MACE-MPA-0 (machine-learned potential) gives Ta3Ru4Cu intermetallic (Pmmm) a bulk elastic modulus of 257 GPa. SevenNet-l3i5 (machine-learned potential) gives RbSeO4F (P-1) a bulk elastic modulus of 10 GPa. DFT-r2SCAN predicts that inverse Heusler Fe2CoSi (F-43m) has a bulk elastic modulus of 216 GPa. DFT-PBEsol gives LiAgAlGaS4 (I-4) a bulk elastic modulus of 58 GPa. PET-OMAD-S (machine-learned potential) predicts that Mg2HgC3N6 (C2/m) has a bulk elastic modulus of 94 GPa. DFT-PBEsol predicts that LuCdSn2 intermetallic (P4/nmm) has a bulk elastic modulus of 69 GPa. In the lab, Te (hexagonal, P3121) shows a bulk modulus of 23.02 GPa. PET-MAD-S 1.6 (machine-learned potential) gives Te (Pm-3m) a bulk elastic modulus of 48 GPa. DFT-r2SCAN predicts that the magnesium tin fluoride MgSnF6 (P312) has a bulk elastic modulus of 56 GPa. SevenNet-0 (machine-learned potential) predicts that Pb2MgSi2O7 (P-421m) (on the lattice of Ca2MgSi2O7) has a bulk elastic modulus of 100 GPa. DFT-PBEsol predicts that the calcium lanthanum palladium silicide CaLaPd2Si4 (Amm2) has a bulk elastic modulus of 106 GPa. vdW-DF3-opt2 gives the potassium mercury chloride KHgCl3 (Pm-3m) a bulk elastic modulus of 34 GPa. PET-OMAD-S (machine-learned potential) predicts that Ag7Al intermetallic (Fm-3m) has a bulk elastic modulus of 113 GPa. r²SCAN+D3(BJ) gives the aluminum selenide AlSe2 (P-1) (on the lattice of AlS2) a bulk elastic modulus of 50 GPa. DFT-PBEsol gives Ba6MgLi intermetallic (I4/mmm) a bulk elastic modulus of 10 GPa. DFT-HSE06 gives NbNi7 intermetallic (P-6m2) a bulk elastic modulus of 218 GPa. DFT-PBEsol gives the zirconium iron antimonide Zr6FeSb2 (P-62m) a bulk elastic modulus of 126 GPa. DFT-r2SCAN gives ordered Sr0.25Ca0.75Au (P3m1) a bulk elastic modulus of 32 GPa. PET-OMat-S (machine-learned potential) predicts that Fe3PtCo4 intermetallic (P4/mmm) has a bulk elastic modulus of 190 GPa. SevenNet-0 (machine-learned potential) gives K2CuAgHf2O6 (Amm2) a bulk elastic modulus of 51 GPa. HISS gives MnAu2 intermetallic (I4/mmm) a bulk elastic modulus of 114 GPa. MACE-MPA-0 (machine-learned potential) predicts that Co7MnNi2 intermetallic (P3m1) has a bulk elastic modulus of 190 GPa. r²SCAN+D3(BJ) predicts that InSbS (C2/m) has a bulk elastic modulus of 19 GPa. DFT (LDA) gives 1T-TaS2 a bulk elastic modulus of 66 GPa. rVV10 predicts that C4H12Br4FeN (F-43m) has a bulk elastic modulus of 10 GPa. DFT-PBEsol gives BaCa2Sn (Cmcm) a bulk elastic modulus of 23 GPa. DFT-PBEsol predicts that Ru2Ta2C3 (C2/m) (on the lattice of Cr2Ta2C3) has a bulk elastic modulus of 378 GPa. MACE-MPA-0 (machine-learned potential) gives Pt4CoRuCu8 intermetallic (P2/m) a bulk elastic modulus of 183 GPa. DFT-PBEsol gives the silver sodium tantalum oxide AgNaTa2O6 (Amm2) a bulk elastic modulus of 213 GPa. optB88-vdW predicts that Cd3SbCl3 (Pm-3m) (on the lattice of Cd3SbBr3) has a bulk elastic modulus of 30 GPa. DFT-PBEsol predicts that LiScTaCoCu2Al3 (Pm) has a bulk elastic modulus of 110 GPa. DFT-PBEsol predicts that MnRu4Sn3 (I4/mmm) has a bulk elastic modulus of 206 GPa. DFT-PBEsol gives the lead manganese tungsten oxide Pb2MnWO6 (P21/c) (remark: not the ground state) a bulk elastic modulus of 135 GPa.